According to r2SCAN, LuRh4B4 (P42/nmc, No. 137) has an electrons per atom (filled shells, Lu 5d) of 1.9, a band centre from the Fermi level (filled shells, Lu 5d) of -3.82 eV, an electrons per atom (filled shells, Lu 4f) of 14, a band centre from the Fermi level (filled shells, Lu 4f) of -5.11 eV, an electrons per atom (filled shells, Rh 4d) of 8.1 and a band centre from the Fermi level (filled shells, Rh 4d) of -3.66 eV.